crystal, symmetry, system, functional, remark, result
carbon (C), Fd3̄m, "complex formed by a substitutional Be impurity and a C vacancy, lowest-energy structure taken separately for each charge", HSEsol, -, "lowest eigenvalue of the elastic dipole tensor in charge state -2, with the Fermi level at the VBM (positive for lattice expansion) -13.6 eV; elastic dipole tensor, middle principal component, q = -2, EF at VBM, positive if the defect expands the lattice 14.0 eV; elastic dipole tensor, max. principal value (q = -2, EF at VBM, > 0 for expansion) 14.0 eV"
sinoite (disilicon dinitride oxide), -, "vanadium on the Si site, lowest-energy structure taken separately for each charge", DD-r2SCAN, the supercell may bias an open shell's anisotropy; not checked against measurements, "lowest eigenvalue of the elastic dipole tensor in charge state -1, with the Fermi level at the VBM (positive for lattice expansion) 7.1 eV; elastic dipole tensor, middle principal component, q = -1, EF at VBM, positive if the defect expands the lattice 11.7 eV; elastic dipole tensor, max. principal value (q = -1, EF at VBM, > 0 for expansion) 16.6 eV"
4H-silicon carbide, -, "complex formed by Sc on the Si site and O in an interstitial position, lowest-energy structure taken separately for each charge", DD-r2SCAN, not checked against measurements, "lowest eigenvalue of the elastic dipole tensor in charge state 0 (positive for lattice expansion) 10.7 eV; intermediate eigenvalue of the elastic dipole tensor in charge state 0 (positive for lattice expansion) 26.8 eV; elastic dipole tensor, max. principal value (q = 0, > 0 for expansion) 45.3 eV"
cubic yttrium oxide, -, "complex formed by Al on the Y site and Hf on the Y site, lowest-energy structure taken separately for each charge", r²SCAN, not checked against measurements, "lowest eigenvalue of the elastic dipole tensor in charge state +1, with the Fermi level at the VBM (positive for lattice expansion) -25.1 eV; elastic dipole tensor, middle principal component, q = +1, EF at VBM, positive if the defect expands the lattice -12.6 eV; elastic dipole tensor, max. principal value (q = +1, EF at VBM, > 0 for expansion) -8.6 eV"
silicon (Si), -, "complex formed by a substitutional Au impurity and C in an interstitial position, lowest-energy structure taken separately for each charge", HSE, the spin is unsure, "lowest eigenvalue of the elastic dipole tensor in charge state 0 (positive for lattice expansion) -6.7 eV; intermediate eigenvalue of the elastic dipole tensor in charge state 0 (positive for lattice expansion) 4.4 eV; elastic dipole tensor, max. principal value (q = 0, > 0 for expansion) 15.2 eV"
zinc selenide (ZnSe), -, "Se-site vacancy, lowest-energy structure taken separately for each charge", r²SCAN, not checked against measurements, "lowest eigenvalue of the elastic dipole tensor in charge state 0 (positive for lattice expansion) -12.9 eV; intermediate eigenvalue of the elastic dipole tensor in charge state 0 (positive for lattice expansion) -12.9 eV; elastic dipole tensor, max. principal value (q = 0, > 0 for expansion) -4.8 eV"
α-alumina, R3̄c, "complex formed by C on the Al site and Zn on the Al site, lowest-energy structure taken separately for each charge", HSE, not checked against measurements, "lowest eigenvalue of the elastic dipole tensor in charge state 0 (positive for lattice expansion) 6.2 eV; intermediate eigenvalue of the elastic dipole tensor in charge state 0 (positive for lattice expansion) 8.5 eV; elastic dipole tensor, max. principal value (q = 0, > 0 for expansion) 16.0 eV"
cadmium telluride (CdTe), -, "complex formed by a Te-site vacancy and H in an interstitial position, lowest-energy structure taken separately for each charge", DD-r2SCAN, not checked against measurements, "lowest eigenvalue of the elastic dipole tensor in charge state -1, with the Fermi level at the VBM (positive for lattice expansion) -12.8 eV; elastic dipole tensor, middle principal component, q = -1, EF at VBM, positive if the defect expands the lattice -12.4 eV; elastic dipole tensor, max. principal value (q = -1, EF at VBM, > 0 for expansion) -6.7 eV"
β-gallium oxide, -, "complex formed by Li on the Ga site and Ti on the Ga site, lowest-energy structure taken separately for each charge", DD-r2SCAN, the supercell may bias an open shell's anisotropy; not checked against measurements, "lowest eigenvalue of the elastic dipole tensor in charge state 0 (positive for lattice expansion) 1.8 eV; intermediate eigenvalue of the elastic dipole tensor in charge state 0 (positive for lattice expansion) 2.2 eV; elastic dipole tensor, max. principal value (q = 0, > 0 for expansion) 5.7 eV"
m-zirconia, -, "complex formed by Ca on the Zr site and N on the O site, lowest-energy structure taken separately for each charge", r²SCAN, not checked against measurements, "lowest eigenvalue of the elastic dipole tensor in charge state +3, with the Fermi level at the VBM (positive for lattice expansion) 11.2 eV; elastic dipole tensor, middle principal component, q = +3, EF at VBM, positive if the defect expands the lattice 22.4 eV; elastic dipole tensor, max. principal value (q = +3, EF at VBM, > 0 for expansion) 24.4 eV"
aluminum nitride (AlN), -, "complex formed by Mg on the Al site and Ti on the Al site, lowest-energy structure taken separately for each charge", DD-r2SCAN, not checked against measurements, "lowest eigenvalue of the elastic dipole tensor in charge state +1, with the Fermi level at the VBM (positive for lattice expansion) 10.7 eV; elastic dipole tensor, middle principal component, q = +1, EF at VBM, positive if the defect expands the lattice 11.3 eV; elastic dipole tensor, max. principal value (q = +1, EF at VBM, > 0 for expansion) 11.4 eV"
magnesium oxide (MgO), -, "complex formed by Sc on the Mg site and a Mg-site vacancy, lowest-energy structure taken separately for each charge", HSE, not checked against measurements, "lowest eigenvalue of the elastic dipole tensor in charge state -1, with the Fermi level at the VBM (positive for lattice expansion) 4.9 eV; elastic dipole tensor, middle principal component, q = -1, EF at VBM, positive if the defect expands the lattice 5.9 eV; elastic dipole tensor, max. principal value (q = -1, EF at VBM, > 0 for expansion) 6.5 eV"
hafnon (hafnium silicate), -, "complex formed by La on the Hf site and H in an interstitial position, lowest-energy structure taken separately for each charge", HSE, not checked against measurements, "lowest eigenvalue of the elastic dipole tensor in charge state 0 (positive for lattice expansion) 24.1 eV; intermediate eigenvalue of the elastic dipole tensor in charge state 0 (positive for lattice expansion) 26.9 eV; elastic dipole tensor, max. principal value (q = 0, > 0 for expansion) 31.8 eV"
germanium (Ge), -, "complex formed by a substitutional In impurity and a substitutional S impurity, lowest-energy structure taken separately for each charge", HSE, -, "lowest eigenvalue of the elastic dipole tensor in charge state -1, with the Fermi level at the VBM (positive for lattice expansion) 0.2 eV; elastic dipole tensor, middle principal component, q = -1, EF at VBM, positive if the defect expands the lattice 2.7 eV; elastic dipole tensor, max. principal value (q = -1, EF at VBM, > 0 for expansion) 13.8 eV"
C-type scandium oxide, -, "complex formed by Zr on the Sc site and H in an interstitial position, lowest-energy structure taken separately for each charge", DD-r2SCAN, the pair may not be bound; not checked against measurements, "lowest eigenvalue of the elastic dipole tensor in charge state -2, with the Fermi level at the VBM (positive for lattice expansion) 9.9 eV; elastic dipole tensor, middle principal component, q = -2, EF at VBM, positive if the defect expands the lattice 11.9 eV; elastic dipole tensor, max. principal value (q = -2, EF at VBM, > 0 for expansion) 14.3 eV"
CuAu-type In₀.₅Ga₀.₅As, -, "Pt in an interstitial position, chemically ordered alloy, most stable configuration on the diffusion path", HSE, a rival form or path lies close; not checked against measurements, "lowest eigenvalue of the elastic dipole tensor in charge state 0 (positive for lattice expansion) 5.6 eV; intermediate eigenvalue of the elastic dipole tensor in charge state 0 (positive for lattice expansion) 7.6 eV; elastic dipole tensor, max. principal value (q = 0, > 0 for expansion) 9.5 eV"
low quartz (silica), -, "complex formed by Al on the Si site and Zr on the Si site, lowest-energy structure taken separately for each charge", DD-r2SCAN, the supercell may bias an open shell's anisotropy; not checked against measurements, "lowest eigenvalue of the elastic dipole tensor in charge state 0 (positive for lattice expansion) 0.7 eV; intermediate eigenvalue of the elastic dipole tensor in charge state 0 (positive for lattice expansion) 4.5 eV; elastic dipole tensor, max. principal value (q = 0, > 0 for expansion) 12.1 eV"
hafnium oxide (HfO₂), Pca2₁, "complex formed by Y on the Hf site and H in an interstitial position, lowest-energy structure taken separately for each charge", r²SCAN, not checked against measurements, "lowest eigenvalue of the elastic dipole tensor in charge state -2, with the Fermi level at the VBM (positive for lattice expansion) 6.4 eV; elastic dipole tensor, middle principal component, q = -2, EF at VBM, positive if the defect expands the lattice 11.8 eV; elastic dipole tensor, max. principal value (q = -2, EF at VBM, > 0 for expansion) 24.0 eV"
zinc telluride (ZnTe), -, "Co on the Zn site, lowest-energy structure taken separately for each charge", DD-r2SCAN, not checked against measurements, "lowest eigenvalue of the elastic dipole tensor in charge state -1, with the Fermi level at the VBM (positive for lattice expansion) -2.5 eV; elastic dipole tensor, middle principal component, q = -1, EF at VBM, positive if the defect expands the lattice -2.5 eV; elastic dipole tensor, max. principal value (q = -1, EF at VBM, > 0 for expansion) -1.0 eV"
ordered Hf₀.₅Zr₀.₅O₂, Pc, "complex formed by N on the O site and Sr on the Hf site, ordered phase of the alloy, minimum-energy defect configuration at each q", HSE, not checked against measurements, "lowest eigenvalue of the elastic dipole tensor in charge state +1, with the Fermi level at the VBM (positive for lattice expansion) 14.0 eV; elastic dipole tensor, middle principal component, q = +1, EF at VBM, positive if the defect expands the lattice 17.9 eV; elastic dipole tensor, max. principal value (q = +1, EF at VBM, > 0 for expansion) 27.0 eV"
cuprous oxide (Cu₂O), Pn3̄m, "P in an interstitial position, at the energy minimum of the migration path", r²SCAN, a rival form or path lies close; not checked against measurements, "lowest eigenvalue of the elastic dipole tensor in charge state +1, with the Fermi level at the VBM (positive for lattice expansion) 9.0 eV; elastic dipole tensor, middle principal component, q = +1, EF at VBM, positive if the defect expands the lattice 9.8 eV; elastic dipole tensor, max. principal value (q = +1, EF at VBM, > 0 for expansion) 10.1 eV"
wurtzite GaN, P63mc, "Al on Ga's site next to interstitial N, in its lowest form at each charge", r²SCAN, not checked against measurements, "lowest eigenvalue of the elastic dipole tensor in charge state 0 (positive for lattice expansion) 6.5 eV; intermediate eigenvalue of the elastic dipole tensor in charge state 0 (positive for lattice expansion) 9.8 eV; elastic dipole tensor, max. principal value (q = 0, > 0 for expansion) 16.5 eV"
alpha-quartz germanium dioxide, -, "complex formed by Al on the Ge site and an O-site vacancy, lowest-energy structure taken separately for each charge", r²SCAN, the pair may not be bound; not checked against measurements, "lowest eigenvalue of the elastic dipole tensor in charge state -1, with the Fermi level at the VBM (positive for lattice expansion) -4.8 eV; elastic dipole tensor, middle principal component, q = -1, EF at VBM, positive if the defect expands the lattice -0.6 eV; elastic dipole tensor, max. principal value (q = -1, EF at VBM, > 0 for expansion) 2.2 eV"
zinc oxide (ZnO), -, "complex formed by Cu on the Zn site and N on the O site, lowest-energy structure taken separately for each charge", r²SCAN, not checked against measurements, "lowest eigenvalue of the elastic dipole tensor in charge state +2, with the Fermi level at the VBM (positive for lattice expansion) 10.6 eV; elastic dipole tensor, middle principal component, q = +2, EF at VBM, positive if the defect expands the lattice 18.6 eV; elastic dipole tensor, max. principal value (q = +2, EF at VBM, > 0 for expansion) 21.3 eV"
zinc blende ZnS, F4̄3m, "complex formed by Al on the Zn site and H in an interstitial position, lowest-energy structure taken separately for each charge", HSE, the pair may not be bound; not checked against measurements, "lowest eigenvalue of the elastic dipole tensor in charge state +2, with the Fermi level at the VBM (positive for lattice expansion) 7.4 eV; elastic dipole tensor, middle principal component, q = +2, EF at VBM, positive if the defect expands the lattice 8.0 eV; elastic dipole tensor, max. principal value (q = +2, EF at VBM, > 0 for expansion) 10.8 eV"
BN, F-43m, "S on N's site next to a vacancy of B, in its lowest form at each charge", HSE, not checked against measurements, "lowest eigenvalue of the elastic dipole tensor in charge state -2, with the Fermi level at the VBM (positive for lattice expansion) 11.5 eV; elastic dipole tensor, middle principal component, q = -2, EF at VBM, positive if the defect expands the lattice 28.0 eV; elastic dipole tensor, max. principal value (q = -2, EF at VBM, > 0 for expansion) 28.0 eV"
indium phosphide (InP), -, "Ni in an interstitial position, at the energy minimum of the migration path", r²SCAN, this method missed its lab check, "lowest eigenvalue of the elastic dipole tensor in charge state 0 (positive for lattice expansion) 0.0 eV; intermediate eigenvalue of the elastic dipole tensor in charge state 0 (positive for lattice expansion) 0.0 eV; elastic dipole tensor, max. principal value (q = 0, > 0 for expansion) 4.8 eV"
anatase titanium dioxide, -, "He in an interstitial position, at the energy minimum of the migration path", r²SCAN, not checked against measurements, "lowest eigenvalue of the elastic dipole tensor in charge state 0 (positive for lattice expansion) 0.2 eV; intermediate eigenvalue of the elastic dipole tensor in charge state 0 (positive for lattice expansion) 3.3 eV; elastic dipole tensor, max. principal value (q = 0, > 0 for expansion) 4.6 eV"
cubic boron arsenide, F4̄3m, "complex formed by C on the As site and a B-site vacancy, lowest-energy structure taken separately for each charge", HSE, not checked against measurements, "lowest eigenvalue of the elastic dipole tensor in charge state 0 (positive for lattice expansion) -15.5 eV; intermediate eigenvalue of the elastic dipole tensor in charge state 0 (positive for lattice expansion) -15.5 eV; elastic dipole tensor, max. principal value (q = 0, > 0 for expansion) -2.9 eV"
niobium (Nb), -, "complex formed by a substitutional vanadium impurity and a Nb vacancy, at the energy minimum of the migration path", r²SCAN, the same calculation in PBEsol missed its lab check, "lowest eigenvalue of the elastic dipole tensor (positive for lattice expansion) -13.0 eV; median of the three elastic dipole tensor eigenvalues (positive when the crystal tends to expand) -13.0 eV; highest principal component of the elastic dipole tensor, P_max (positive for expansion of the host) -11.5 eV"
rhombohedral LaAlO3, R-3c, "Fe on Al's site, in its lowest form at each charge", r²SCAN, "rough, as the host's stress is far from linear; the spin is unsure; the supercell may bias an open shell's anisotropy; not checked against measurements", "lowest eigenvalue of the elastic dipole tensor in charge state +1, with the Fermi level at the VBM (positive for lattice expansion) -1.2 eV; elastic dipole tensor, middle principal component, q = +1, EF at VBM, positive if the defect expands the lattice 0.4 eV; elastic dipole tensor, max. principal value (q = +1, EF at VBM, > 0 for expansion) 1.0 eV"
zinc-blende GaP, F-43m, "Zn on Ga's site next to a vacancy of Ga, in the lowest form on its migration path", r²SCAN, the pair may not be bound; a rival form or path lies close; not checked against measurements, "lowest eigenvalue of the elastic dipole tensor in charge state -4, with the Fermi level at the VBM (positive for lattice expansion) -6.2 eV; elastic dipole tensor, middle principal component, q = -4, EF at VBM, positive if the defect expands the lattice -5.8 eV; elastic dipole tensor, max. principal value (q = -4, EF at VBM, > 0 for expansion) -5.5 eV"